Simulation summary

With r2SCAN meta-GGA, we obtain for the P 2p core level of chalcopyrite ZnGeP2 (I-42d) (reference: CoP, in space group 62) a binding energy from the valence band top of 128.28 eV, a binding energy shift of -1.22 eV, an initial state part of the shift of -1.66 eV and a screening part of the shift of 0.44 eV.